First-principles data

According to r2SCAN+rVV10 with HSE06 band edges, a rhombohedral LiCoO2(0001)/tetragonal CuAlSe2(103) junction has a valence band offset of LiCoO2 with respect to CuAlSe2 of -0.0146 eV and a conduction band offset of LiCoO2 with respect to CuAlSe2 of 1.93 eV.

According to r2SCAN+rVV10, cubic PbS(100)/matlockite-type PbBrF(001) has a work of separation W_sep of 0.331 J m-2, a shortest nearest-neighbour distance across the interface of 3.28 Å and an interface dipole of 0.162 eV.

At the r2SCAN+rVV10 with HSE06 band edges level, antimonene on PbI2 (remark: this method failed a lab check: barrier for holes) shows a valence band offset of PbI2 with respect to antimonene of -1.91 eV.

According to r2SCAN+rVV10, tetragonal SrGa4(112)/orthorhombic RuSb2(010) (remark: this method failed a lab check: work of separation) has a work of separation W_sep of 1.45 J m-2.

According to r2SCAN+rVV10 with HSE06 band edges, hexagonal Sr(0001)/rhombohedral SbI3(0001) (remark: this method failed a lab check: a barrier's change between two metals on one substrate) has an electron Schottky barrier of 0.418 eV and a hole Schottky barrier of 1.77 eV.

According to r2SCAN+rVV10, Fm-3m Pt(100) on P63/mcm Sc5Ge3(10-10) has a work of separation W_sep of 5.14 J m-2, a shortest nearest-neighbour distance across the interface of 2.44 Å and a V_CPD of 2.65 eV.

At the a dielectric-dependent hybrid + SOC level, La0.5Bi0.5AlO3/KTa0.25Sb0.75O3 on a (001) NaTaO3 substrate shows a valence band offset of La0.5Bi0.5AlO3 with respect to KTa0.25Sb0.75O3 of 1.04 eV, a computed band gap of La0.5Bi0.5AlO3 of 4.57 eV and a computed band gap of KTa0.25Sb0.75O3 of 3.73 eV.

At the r2SCAN+rVV10 level, P63/mmc Ta2AlC(0001) on P63/mmc Nb2AlC(0001) shows a work of separation W_sep of 6.56 J m-2, a shortest nearest-neighbour distance across the interface of 3.04 Å and a V_CPD of 0.285 eV.

According to r2SCAN+rVV10, P41212 TeO2(110) on P-3m1 SrMg2As2(0001) has a work of separation W_sep of 1.35 J m-2, a shortest nearest-neighbour distance across the interface of 1.90 Å and an interface dipole of -0.110 eV.

According to DFT (r2SCAN), the (101) Zn3SeS2 surface [Cc] has a specific surface energy of 0.50 J m-2.

At the HSE06 + SOC level, In0.5625Ga0.4375As0.3125P0.6875/In0.5625Al0.4375As0.125P0.875 on a (001) InP substrate shows a valence band offset of In0.5625Ga0.4375As0.3125P0.6875 with respect to In0.5625Al0.4375As0.125P0.875 of 0.279 eV and a computed band gap of In0.5625Ga0.4375As0.3125P0.6875 of 1.13 eV.

At the r2SCAN+rVV10 level, D03 LaMg3(110)/cubic NiMnSb(110) shows a work of separation W_sep of 2.32 J m-2, a shortest nearest-neighbour distance across the interface of 2.56 Å and a V_CPD of -0.803 eV.

According to r2SCAN+rVV10, fcc Au(110)/monoclinic Ba3P14(10-1), fit 3 has a shortest nearest-neighbour distance across the interface of 2.26 Å and an interface dipole of 1.24 eV.

According to r2SCAN+rVV10 with HSE06 band edges, a tetragonal HgCdTe2(001) [zincblende (100)]/orthorhombic YF3(010) junction has a valence band offset of HgCdTe2 with respect to YF3 of 5.73 eV and a conduction band offset of HgCdTe2 with respect to YF3 of -4.15 eV.

According to r2SCAN+rVV10, Mo(110) on B2O3(01−11) (trigonal boria structure) (remark: this method failed a lab check: a work of adhesion's change between two substrates) has a work of separation W_sep of 0.760 J m-2, an adhesion work (no more than twice the surface energy of the metal) of 0.759 J m-2 and a contact angle θ of 141 degrees.

According to DFT (r2SCAN), hexagonal InGaO3 [P63/mmc] has a shear elastic modulus of 83 GPa and a modulus of elasticity of 219 GPa.

According to r2SCAN+rVV10, hexagonal AlB2(10-12)/tetragonal TaTe4(100) has a work of separation W_sep of 0.946 J m-2, a shortest nearest-neighbour distance across the interface of 2.57 Å and a V_CPD of -1.07 eV.

According to DFT (r2SCAN), hexagonal close-packed yttrium has a D_calc of 4.38 g/cc, a formation energy with respect to competing phases of 0 meV atom⁻¹, an E_coh of 4.12 eV atom⁻¹ and a N(E_F) of 0.86 per eV per atom. Experiment gives Y (P63/mmc) a density of 4.47 g/cm³ and a cohesive energy of 431 kJ/mol (enthalpy of atomization).

At the DFT (r2SCAN) level, Ba2TiS4 [Pnma] shows a computed min. direct gap of 2.44 eV.

According to r2SCAN+rVV10 with HSE06 band edges, a tetragonal SnO2(110)/monoclinic TiS3(10-1) junction has a valence band offset of SnO2 with respect to TiS3 of -3.11 eV and a conduction band offset of SnO2 with respect to TiS3 of -1.35 eV.

According to r2SCAN+rVV10, the TiAl(101)/Al2O3(100) (β-gallia structure) interface has an interfacial distance of 2.33 Å.

According to r2SCAN+rVV10 with HSE06 band edges, cubic Ir(100)/monoclinic SrNb2O6(010), fit 4 (remark: this method failed a lab check: a barrier's change between two metals on one substrate) has an electron Schottky barrier of 0.886 eV and a hole Schottky barrier of 3.62 eV.

According to DFT (r2SCAN), ThY3N4 [Cmmm] has a magnetic moment per atom of 0.00 μB per atom.

According to r2SCAN+rVV10, TaN(10-11) (P-62m)/hexagonal TaB2(10-11) has a work of separation W_sep of 2.79 J m-2, a shortest nearest-neighbour distance across the interface of 1.55 Å and a V_CPD of -0.336 eV.